Computed values

At the a learned potential, quasi-harmonic to first order, on a structure that the potential relaxed and DFT didn't level, Na<sub>2</sub>Sr<sub>2</sub>PbO<sub>5</sub> (space group C2) shows an α<sub>L</sub> (directional avg., 300 K, ML potential) of 12.1 ×10⁻⁶ K⁻¹, an average linear CTE (300–1000 K, MLIP) of 13.2 ×10⁻⁶ K⁻¹, a Grüneisen parameter γ at 300 K (MLIP) of 1.09 and a (∂P/∂T)_V at 300 K from a machine-learned interatomic potential of 2.61 MPa/K.